Calculated properties

| formula | case | method | result |
|---|---|---|---|
| Sr-doped m-ZrO2 (P21/c), 3.12 cat% Sr, with 1.56% compensating O vacancies | +3% biaxial strain relative to the polar phase's (001) plane, lowest-energy orientation for this phase, one Zr31SrO63 SQS cell | r2SCAN+rVV10 | Born effective charge Z* of Sr (average) 2.67 e; Born effective charge Z* of Zr (average) 5.26 e; Born effective charge Z* of O (average) -2.63 e |
| strontium-doped HfO2 in the polar Pca2_1 phase, Sr on 3.12% of cation sites with compensating V_O on 1.56% of O sites | (001) thin film under +3% biaxial strain, one quasirandom Hf31SrO63 supercell | r2SCAN+rVV10 | Born effective charge Z* of Sr (average) 2.62 e; Born effective charge Z* of Hf (average) 5.17 e; Born effective charge Z* of O (average) -2.58 e |